{"compound": "C2TaTi3Tl2", "space_group": "P3m1, #156", "method": "r2SCAN", "formation energy [eV per atom]": -0.64}